{"formula": "adsorbate-free Ru(0001)", "case": "surface Ru atom (bonded to 9 Ru, and to Mo of the adsorbate; 0.1 Å above the adsorbate-free surface's top heavy atom) beside the adsorbed product of the step MoF6 → MoF5* + F*, adsorbed at a surface density of 0.99 × 10¹⁴ per cm²", "xc": "r2SCAN on r2SCAN+rVV10 geometries", "remark": "the product may have lower forms", "Q_Bader of Ru (ground state) [e]": -0.13, "Ru Bader charge (core-hole state, incl. hole charge) [e]": -0.43}